1. tetragonal Ta₂WB₂(100) slab (space group P4/mbm, no. 127), 18.2 Å thin film: vdW-DF3-opt1 (remark: doubtful: it includes the strain energy of another functional's geometry) surface energy 4.04 J/m2
2. Heusler MgNi₂In(110) slab (space group Fm-3m, no. 225), 4.3 Å thin film: LDA surface energy 1.51 J/m2
3. tetragonal CaNi₄Sn₂(101) slab (space group I4/mcm, no. 140), 13.6 Å thin film: r2SCAN surface energy 1.36 J/m2
4. SrCa2N2 (space group P-3m1), (11-20) surface, 9.8 Å film: PBEsol+D3 (remark: doubtful: it includes the strain energy of another functional's geometry) surface energy 1.43 J/m2
5. Pt3Ag (space group R-3m), (11-20) surface, 6.9 Å film: EAM (force field) surface energy 2.12 J/m2
6. rhombohedral V₇W₆(10-11) slab (space group R-3m, no. 166), 8.4 Å thin film: HSE06 (remark: doubtful: it includes the strain energy of another functional's geometry) surface energy 3.33 J/m2
7. orthorhombic Ti₆TaIn₅(010) slab (space group Cmmm, no. 65), 6.6 Å thin film: r2SCAN+D3(BJ) surface energy 1.69 J/m2
8. Ga5Al7 (space group C2/m), (100) surface, 13.1 Å film: PBEsol surface energy 0.77 J/m2
9. monoclinic ordered CaS₀.₈Se₀.₂(010) slab (space group C2/m, no. 12), 4.0 Å thin film: PBEsol surface energy 0.81 J/m2
10. tetragonal ordered TlBr₀.₈I₀.₂(110) slab (space group I4/mmm, no. 139), 10.0 Å thin film: PET-MAD-S 1.6 (machine-learned potential) surface energy 0.09 J/m2
11. hexagonal MnPtGe(11-20) slab (space group P-6m2, no. 187), 6.4 Å thin film: MS-B86bl (remark: doubtful: it includes the strain energy of another functional's geometry) surface energy 1.29 J/m2
12. tetragonal FeCoZn(110) slab (space group I4mm, no. 107), 10.1 Å thin film: PET-OMat-S (machine-learned potential) surface energy 1.72 J/m2